[r2SCAN] Hg2PuO5 (C2/c): mercury electric field gradient (Vzz) = -47.9 ×10²¹ V/m², mercury electric field gradient (EFG) asymmetry parameter = 0.35, Hg quadrupolar coupling constant CQ (absolute value) = 448 MHz, highest Hg NQR frequency = 229 MHz
[r2SCAN] YCu4In (F-43m), neutral In-site vacancy (VIn), In-rich (remark: ends as Cu on In's site, 4.7 Å from a vacancy of Cu): defect formation enthalpy ΔHf = 2.08 eV
[r2SCAN with HSE06 band edges] Ag2Ta4O11 (R-3c), substitutional Cl on the O site (ClO), 36f site at (0.03, 0.28, 0.53), in equilibrium with the host's decomposition products (remark: further charges may be stable): energy of formation for net charge +1 with the electron chemical potential at the VBM = -0.40 eV
[r2SCAN] YGG (Y3Ga5O12), at T = 600 K: percentage ratio of third-order to harmonic forces under classical thermal sampling = 21, four-phonon percentage of the total scattering rate of heat-carrying phonons = 5, 100 × κC/(κP + κC) = 26
[r2SCAN+rVV10] Sr3As (R-3m): arsenic electric field gradient (Vzz) = 5.92 ×10²¹ V/m², arsenic electric field gradient (EFG) asymmetry parameter = 0.00, As quadrupolar coupling constant CQ (absolute value) = 44.6 MHz, highest As NQR frequency = 22.3 MHz
[r2SCAN shifted to the HSE06 gap] LaTiS3 (Pnma): optical absorption coefficient for vertical transitions at a wavelength of 589 nm = 22 per μm
[r2SCAN] SrIrF6 (R-3): modulus of the Ir atomic spin moment with SO coupling = 0.09 μ_B, net μ_spin (SOC) = 0.18 μB per formula unit
[r2SCAN+rVV10] Ho6RhBi2 (P-62m): rhodium electric field gradient (Vzz) = 11.7 ×10²¹ V/m², rhodium electric field gradient (EFG) asymmetry parameter = 0.00, bismuth electric field gradient (Vzz) = -6.30 ×10²¹ V/m², bismuth electric field gradient (EFG) asymmetry parameter = 0.00, Bi quadrupolar coupling constant CQ (absolute value) = 64.3 MHz, highest Bi NQR frequency = 10.7 MHz
[r2SCAN with HSE06 band edges] monoclinic Ba2TiO4, substitutional Cl on the O site (ClO), Wyckoff position 4e (0.14, 0.68, 0.64), at the chemical potential limit most favorable to the defect (remark: further charges may be stable): formation energy for EF in the middle of the band gap = 0.69 eV
[r2SCAN with spin–orbit coupling] ZrCoGe (Pnma): magnetocrystalline anisotropy constant = 0.41 MJ/m³, MAE = 0.12 meV per magnetic atom
[r2SCAN] LaAu3F12 (R-3c), 197Au Mössbauer spectrum: QS(Au) = -2.06 mm/s, gold electric field gradient (Vzz) = -19.3 ×10²¹ V/m², gold electric field gradient (EFG) asymmetry parameter = 0.14
[HSE06 with spin–orbit coupling] 2H-MoSe2: relaxation-time-normalized electrical conductivity of the undoped crystal parallel to the a axis at 600 K = 1.5e-05 ×10¹⁸ per Ω m s, undoped conductivity σ along lattice vector c divided by scattering time τ at 600 K = 1.4e-05 ×10¹⁸ per Ω m s